Computed values

crystal & system & theory & remark & ε(+2/+1) − E$_{VBM}$ of bixbyite In$_2$O$_3$ [eV] & ε(+1/0) − E$_{VBM}$ of bixbyite In$_2$O$_3$ [eV] \\
\hline
an O vacancy near the interface of amorphous Al2O3 on bixbyite In2O3(001) & 4.8 Å into the bixbyite In2O3 from interface 2, at a site bonded to 4 In & TASK & one site in one model; not converged with the cell's size; the same calculation in HSE06 missed its lab check & 1.92 & 1.98 \\